formula, space group, case, functional, remark, result
SiH3 adsorbed on Si-terminated tetragonal MoSi2(112) precovered with 2.4 (CH3)3CN per nm², -, surface cell area 1.65 nm², RPBE//rev-vdW-DF2, the same calculation in rev-vdW-DF2 missed its lab check on clean surfaces, formation energy relative to SiH4(g) and H2(g) 0.28 eV
Pt2Al3, P-3m1, "free-standing 2.08 nm thick (0001) film, 20 atomic layers, both faces Al-terminated and cut 0.97 Å above the next Pt layer", RPBE on rescaled r2SCAN geometries, this method missed its lab check on elements' work functions, work function Φ 4.16 eV
B out-diffusion at the Cu(100) surface, -, "1.7 B/nm², most stable site at 2.15–4.3 Å depth → most stable site at depth ≤ 2.15 Å", r2SCAN+rVV10 + harmonic transition-state theory on rescaled rev-vdW-DF2 geometries and vibrations, "not checked against measurements; a whole plane shifted sideways, so it may depend on the slab's size", log10 of the rate coefficient in 1/s at 200 °C 6.3; log10 of the rate coefficient in 1/s at 300 °C 7.5; log10 of the rate coefficient in 1/s at 400 °C 8.3
2H-WS2 (P63/mmc) substitutionally doped with vanadium to 5.7×10²⁰ cm⁻³ (3.12% of the tungsten sites), -, "layered bulk, periodic dopants (q = 0), undoped r2SCAN+rVV10 cell, w/o SOC", HSE06 on r2SCAN+rVV10 geometries, not checked against measurements, "scattering potential of the dopant for valence band holes (product of cell volume and r.m.s. matrix element, wave vector change 0.57 Å⁻¹, 0.52 eV from the band edge) 120 eV Å³"
8-formula-unit CaTiO3 perovskite supercell with 4 Na substituted for Ca and 4 Ta for Ti, -, "one special quasirandom structure, stress-free, space group P1, pseudo-cubic axes ordered a ≤ b ≤ c", PBEsol on r2SCAN+rVV10 geometries, this method missed its lab check, high-frequency dielectric constant along a 5.67; clamped-ion permittivity along the b axis 5.61; optical-frequency dielectric constant for E ∥ c 5.52
amorphous Ga2O3, -, "O atom (bonded to 3 Ga; 2.52 Å from the defect) at an O vacancy (charge 0; the missing O was bonded to 3 Ga; nearest metals Ga at 1.6 Å, Ga at 1.8 Å, Ga at 2.1 Å, Ga at 3.1 Å and Ga at 3.3 Å)", HSE06 on r2SCAN geometries, such values missed their lab check; a learned potential made the glass, ¹⁷O QCC (C_Q) 6.17 MHz
vapor-phase conversion of Pt(CH3)2(CO)2 and GeH4 into PtH(CH3)(CO)2 and GeH3CH3 by exchange of ligands, -, -, PBE0-D3(BJ)//ωB97X-D3(BJ), not checked against measurements, ΔrH(298 K) -29.3 kJ mol⁻¹
bilayer of GaSe-type Ga2SSe (S-Ga-Ga-Se from the bottom) on H-MoTe2 midway between AbA BaaB and AbA CbbC stacking, -, "anion positions in capital letters, lowest plane first, strained to remove the lattice mismatch", rev-vdW-DF2, not checked against measurements; sensitive to the choice of valence shells, energy relative to AbA BaaB stacking 19.00 meV per unit cell; vdW gap d_vdW (atomic plane to atomic plane) 3.418 angstrom
CH3CHCHC* dissociation to CH2CHCHC* + H* at the (100) surface of rhodium, -, -, optB88-vdW//rev-vdW-DF2, not checked against measurements, ΔrE for separately adsorbed species -0.07 eV
CaF2, Fm-3m, "interstitial F, net spin 0 μB at charge +1 and 1 μB at charge 0", HSE06, the spin is unsure; may be a broken-symmetry spin state, configuration-coordinate difference ΔQ between the q = +1 and q = 0 equilibrium geometries 9.32 amu^½ Å; peak atomic displacement for the +1/0 charge-state pair 1.62 angstrom
α-cristobalite SiO2(101) surface with a single-silanol density of 4.9 nm⁻², -, "reaction O-Co(C5H5)* + NH3 → O-Co(NH2)* + CpH (co-reactant's ligand exchange; following O-H* + CoCp2 → O-Co(C5H5)* + CpH; the grafted Co is bonded to one O and one OH of the surface), 1.63 nm² surface cell", rev-vdW-DF2//r2SCAN+rVV10, not checked against measurements; the reference surface isn't in its lowest form, energy cost of desorbing the gaseous product from the surface 1.54 eV
W, -, "vacancy-assisted diffusion of substitutional manganese on tungsten sites, path: the lowest for long-range travel", PBEsol, this method missed its lab check, "migration energy at -1% strain under uniaxial stress along [100], most favorable orientation 1.560 eV; migration energy at +1% strain under uniaxial stress along [100], most favorable orientation 1.565 eV"
gas-phase dissociative ionization e⁻ + P(NH2)(NHtBu)2 → P(NHtBu)2 + NH2⁺ + 2 e⁻, -, -, PBE0-D3(BJ)//ωB97X-D3(BJ), not checked against measurements, 0 K thermochemical limit for the reaction 14.39 eV
the reaction CCCHCCF* → CCCHCC* + F* on Al/Cu-terminated θ-CuAl2(101), -, -, rev-vdW-DF2, -, "C–F distance in the transition state, breaking bond 1.53 angstrom; magnitude of the imaginary frequency at the transition state in the rigid-slab approximation 143 cm⁻¹; Bader charge on the adsorbate in the transition state (net) -2.89 e; zero-point energy contribution to the forward activation barrier -0.04 eV"
tetragonal P4mm PbTiO3(001) ferroelectric capacitor with Al(001) electrodes under short-circuit boundary conditions, -, "16 cation-plane slab terminated by TiO2 at the bottom and PbO at the top, Al electrodes (fcc) strained in-plane to the film, abrupt interfaces, single domain, P up (away from the bottom interface)", PBEsol on r2SCAN+rVV10 geometries, "the same calculation in HSE06 missed its lab check; carriers spilled into the film in r2SCAN+rVV10, so barriers and fields reflect a pinned band edge, not the interface", n-type Schottky barrier with polarisation pointing away from the interface -0.18 eV; electron injection barrier at the electrode to which the polarization points 0.24 eV; hole barrier height for polarization directed away from the interface 1.89 eV; depth of the valence-band maximum below the electrode Fermi level (P toward the interface) 1.47 eV
HfO2, "Pca2_1, orthorhombic", "titanium–zirconium complex (Ti(Hf)–Zr(Hf)), charge -1, spin 1/2, about C1 symmetry, nucleus: Hf with 7 O at 2.05 to 2.29 Å, 3.37 Å from the atom with the most spin", PBEsol on HSE06 geometries, the electron may be partly the host's own, spin density integrated over the atom's Voronoi cell 0.005 electrons
β-Si3N4(0001) with 6.0 NH2 and 6.0 NH per nm², -, "band of the N-H stretch of weakly hydrogen-bonded NH bonded to two Si (one mode per cell) at the reacting site after the step Ru(dmbd)(CO)3 → Ru(dmbd)(CO)2* + CO (dmbd = 2,3-dimethylbutadiene), 1.5 nm² cell", rev-vdW-DF2, such values missed their lab check in r2SCAN+rVV10; the product may have lower forms, harmonic frequency ω 3338 cm⁻¹
amorphous In-Ga-Zn oxide (In:Ga:Zn = 2:2:1), -, "O atom (neighbours Ga at 1.84 Å (which has 4 O), Ga at 1.86 Å (4 O), In at 2.27 Å (5 O)), defect-free, quenched sample 6, 1 eV broadening, energy scale calibrated to ZnO's measured peak", r2SCAN with a full core hole, such values missed their lab check; a learned potential made the glass, O K-edge XANES onset energy at σ = 0.25 Mb 532.27 eV; O K-edge absorption centroid position in the 528–548 eV window 538.71 eV; photon energy of the 1st of 4 absorption maxima at the oxygen K edge 533.8 eV; energy of the 2nd of 4 maxima in the oxygen K-edge X-ray absorption spectrum 536.5 eV; O K-edge absorption peak energy (3rd of 4 peaks) 541.5 eV; position of the 4th of 4 absorption peaks at the O K edge 546.9 eV
HCOOH(ads) → COOH(ads) + H(ads) on acetylacetonate-covered Ir(211) (1.6 ligands/nm²), -, "1.82 nm² cell, acac: acetylacetonate", r2SCAN+rVV10//rev-vdW-DF2, "the same calculation in rev-vdW-DF2 missed its lab check on clean surfaces' barriers; the layer rearranges into a lower form than its reference; the layer has a lower arrangement that the search missed; counts from the reactant's rearranged layer; the top may be too high, as its layer is in a higher form than the reactant's; the search may have missed a lower arrangement of the layer", "ETS − EIS, with the adsorbed reactant as initial state 0.21 eV"
bare Ru(0001), -, "band of the C-O stretch of O bonded to C and Ru (one mode per cell) at the reacting site after the step CoCp(CO)2 → Co(C5H5)(CO)* + CO*, 1.0 nm² cell", r2SCAN+rVV10, the product may have lower forms, ⟨d⟩ of the stretching bonds 1.239 angstrom; Cartesian harmonic force constant k coupling the two atoms along their bond 50.2 eV/Å²
HfZrO4, P-1, "interstitial F, an ordered alloy", r²SCAN, the guest may have taken a host atom's site, F–Hf nearest-neighbour bond length for charge +3 2.15 angstrom
anion-doped polar o-Hf0.5Zr0.5O2 with 3.12% of the anion sites occupied by N and 1.56% of the O sites vacant as charge compensation, -, "(111) film, +2% biaxial strain, one Hf16Zr16O61N2 SQS", r2SCAN+rVV10, -, volume per cation 34.41 Å^3; mean polar shift of the anions from ideal fluorite positions 0.255 angstrom; mean of the two in-plane normal stresses (positive in tension) 6.9 GPa
"o-ZrO2 (Pca2₁, polar)", -, "-3% biaxially strained (101) film, homogeneous polarization reversal by polar/spacer layer interchange", r2SCAN+rVV10, this method missed its lab check; real films switch at far lower fields, "Ec,int from the path's maximum slope, forward direction 7.9 MV/cm; Ec (intrinsic, max. path slope, backward) 8.0 MV/cm"
reaction Ti(CH3CH(CH3)O)4* → Ti(CH3CH(CH3)O)3(CH3C(CH3)O)* + H* on Si-terminated C54-TiSi2(111) precovered with 17.6 Ti per nm², -, surface cell area 1.82 nm², optB88-vdW//rev-vdW-DF2, "the same calculation in rev-vdW-DF2 missed its lab check on clean surfaces' barriers; an adsorbed state may be short-lived; the surface itself rearranges; only an estimate, as no saddle converged", "ETS − EIS, with the adsorbed reactant as initial state 0.46 eV"
amorphous indium gallium zinc oxide with an atomic ratio of In:Ga:Zn = 3:1:1, -, "O atom (of a hydroxyl; neighbours In at 2.20 Å (which has 5 O), In at 2.22 Å (5 O), In at 2.40 Å (6 O); H at 1.003 Å; 1.0 Å from the defect) at interstitial H (charge +1; as a hydroxyl; nearest metals In at 2.6 Å, Ga at 2.7 Å, In at 2.7 Å, In at 2.8 Å and In at 2.8 Å)", r2SCAN with a full core hole, such values missed their lab check; a learned potential made the glass, "ΔE_onset (O K-edge XAS, relative to the same atom without the defect) 1.40 eV; E_centroid(with defect) − E_centroid(without defect) for the same atom's O K-edge absorption 0.82 eV"
NH2O⁻-induced rupture of the Ge–H bond of GeH3-H in aqueous media, -, "3 more waters included explicitly, 1 mol dm⁻³ etchant, proceeds directly with no adduct", ωB97M-V/SMD//B3LYP-D4, this method missed its lab check, "Gibbs free energy of the reactant complex relative to the separated reactants at 25 °C 23.0 kJ mol⁻¹; Gibbs free energy of the intermediate (bond cleaved, new group on the central atom) relative to the separated reactants at 25 °C 113.1 kJ mol⁻¹; G_rel of the 2nd TS (H transfer, 25 °C, reference: reactants at infinite separation) 117.0 kJ mol⁻¹; product-complex free energy at 25 °C, referenced to the free reactants 15.0 kJ mol⁻¹"
Al_Zr defect near the interface between amorphous ZrO2 and the amorphous Al2O3 beneath it, -, "distance to interface 1 = 1.3 Å, in a-ZrO2, O coordination number 7", HSE06, one site in one model; involves a charge at which the stack's own anions bond to each other; not converged with the cell's size; this method missed its lab check, "E(+2/+1) − EV, with EV of amorphous ZrO2 1.10 eV; E_CBM(a-ZrO2) − ε(+2/+1) 3.97 eV; E(+2/+1) − EV, with EV of amorphous Al2O3 1.14 eV; E_CBM(a-Al2O3) − ε(+2/+1) 4.30 eV; E(+1/-1) − EV, with EV of amorphous ZrO2 1.74 eV; E_CBM(a-ZrO2) − ε(+1/-1) 3.32 eV"
low-density a-InGaZnO4 (ρ = 4.75 g/cm³), -, "O atom (of a hydroxyl; neighbours Ga at 1.81 Å (which has 4 O), Zn at 1.98 Å (4 O); H at 0.966 Å; 0.97 Å from the defect) at interstitial H (charge +1; as a hydroxyl; nearest metals Ga at 2.4 Å, Zn at 2.6 Å, Ga at 3.2 Å, In at 3.2 Å and Ga at 3.4 Å), spectral broadening 1 eV, measured ZnO peak used as the energy calibration standard", r2SCAN with a full core hole, not checked against measurements; a learned potential made the glass; includes a lasting rearrangement of the glass, X-ray absorption cross-section σ at O K-edge peak 1 of 2 1.50 Mb; oxygen K-edge photoabsorption cross section at peak 2 of 2 0.57 Mb
aqueous reaction between HF and SiH(OH)2-H that breaks the Si–H bond, -, "with 3 extra explicit water molecules and 1 M etchant, via an associative route", PBE0-D3(BJ)/SMD//B3LYP-D4, this method missed its lab check, "Gibbs free energy of the reactant complex relative to the separated reactants at 25 °C 14.5 kJ mol⁻¹; free energy of TS1 with respect to the isolated reactants at 25 °C (Si–F formation with 2 H transfers) 49.4 kJ mol⁻¹; ΔG of the adduct intermediate with respect to the separate reactants at 25 °C 42.2 kJ mol⁻¹; ΔG_TS2 (Si-H breaking + H transfer, T = 25 °C, relative to the free reactants) 59.8 kJ mol⁻¹; product-complex free energy at 25 °C, referenced to the free reactants -86.0 kJ mol⁻¹"
zircon-type ZrSiO4, -, "oxygen divacancy (v(O)–v(O)), charge +1, spin 1/2, about C2v symmetry, nucleus: Si with 2 O at 1.65 Å, with the most spin", HSE06, the isotropic part lacks core polarization, ²⁹Si a_iso 66.3 MHz; anisotropic part b of the silicon-29 hyperfine interaction (where A∥ = a + 2b) -33.3 MHz
LiF(100) slab, -, "ligand transfer F* + B(NMe2)3 → NMe2* + BF(NMe2)2, which hands NMe2 to a top Li atom (originally bonded to 5 F), 1.18 nm² surface cell", r2SCAN+rVV10, this method missed its lab check on barriers; a lower path may exist; a surface atom is also pulled from its site; the product has a lower form; the saddle may be that of another motion, "Ea,overall (largest rise from any state to a later one, incl. desorption) 3.75 eV"
"In_4/WC(0001)-W (clean surface, W-terminated)", -, not reacted with the substrate, RPBE, "the same calculation in r2SCAN+rVV10 missed its lab check; a larger cell may hold a lower, longer shape", heaped or upright minus flat-lying energy difference 1.05 eV